First-principles data

4H-SiC:Ga (P63mc, [Ga] = 1.3×10²¹ cm⁻³, 2.78% of C sites), uncharged dopants in a regular array, each on a hexagonal site next to 4 silicon atoms, r2SCAN lattice as before doping, 3m symmetry at the dopant, SOC ignored by LAK on r2SCAN geometries (remark: not checked against measurements; another form is close in energy, and other methods may prefer it; the valence band edge is ill-defined) -> theoretical mean energy of the majority-spin Ga p level in the gap (above the valence band edge) 0.74 eV, theoretical bottom of the majority-spin Ga p level in the gap (above the valence band edge) 0.14 eV, theoretical top of the majority-spin Ga p level in the gap (above the valence band edge) 1.28 eV, filling of the majority-spin Ga p level in the gap 100 %, share on Ga of the majority-spin Ga p level in the gap 31 %
3C-SiC crystal (F-43m) with 3.0×10²¹ gallium atoms per cubic centimeter incorporated on 6.25% of its carbon sites, periodically repeated neutral dopants, lattice constants fixed at the undoped r2SCAN values, no SOC by LAK on r2SCAN geometries (remark: not checked against measurements; its carriers are neither clearly free nor bound; the valence band edge is ill-defined) -> theoretical mean energy of the majority-spin Ga p level in the gap (above the valence band edge) 0.87 eV, theoretical bottom of the majority-spin Ga p level in the gap (above the valence band edge) 0.47 eV, theoretical top of the majority-spin Ga p level in the gap (above the valence band edge) 1.28 eV, filling of the majority-spin Ga p level in the gap 93 %, share on Ga of the majority-spin Ga p level in the gap 31 %
3C-SiC crystal (F-43m) with 1.5×10²¹ gallium atoms per cubic centimeter incorporated on 3.12% of its carbon sites, periodically repeated neutral dopants, lattice constants fixed at the undoped r2SCAN values, no SOC by TASK on r2SCAN geometries (remark: not checked against measurements; the valence band edge is ill-defined) -> theoretical mean energy of the majority-spin Ga p level in the gap (above the valence band edge) 0.83 eV, theoretical bottom of the majority-spin Ga p level in the gap (above the valence band edge) 0.48 eV, theoretical top of the majority-spin Ga p level in the gap (above the valence band edge) 1.09 eV, filling of the majority-spin Ga p level in the gap 100 %, share on Ga of the majority-spin Ga p level in the gap 30 %
4H-SiC:Ga (P63mc, [Ga] = 1.0×10²¹ cm⁻³, 2.08% of C sites), uncharged dopants in a regular array, each on a hexagonal site next to 4 silicon atoms, r2SCAN lattice as before doping, 3m symmetry at the dopant, SOC ignored by HSE06 on r2SCAN geometries (remark: not checked against measurements; another form is close in energy, and other methods may prefer it; the valence band edge is ill-defined) -> theoretical mean energy of the majority-spin Ga p level in the gap (above the valence band edge) 0.69 eV, theoretical bottom of the majority-spin Ga p level in the gap (above the valence band edge) 0.62 eV, theoretical top of the majority-spin Ga p level in the gap (above the valence band edge) 0.80 eV, filling of the majority-spin Ga p level in the gap 100 %, share on Ga of the majority-spin Ga p level in the gap 29 %
3C-SiC:Ga (F-43m, 0.926% of C sites, [Ga] = 4.5×10²⁰ cm⁻³), periodically repeated neutral dopants, lattice constants fixed at the undoped r2SCAN values, no SOC by TASK on r2SCAN geometries (remark: not checked against measurements) -> theoretical mean energy of the majority-spin Ga p level in the gap (above the valence band edge) 0.87 eV, theoretical bottom of the majority-spin Ga p level in the gap (above the valence band edge) 0.82 eV, theoretical top of the majority-spin Ga p level in the gap (above the valence band edge) 0.93 eV, filling of the majority-spin Ga p level in the gap 100 %, share on Ga of the majority-spin Ga p level in the gap 29 %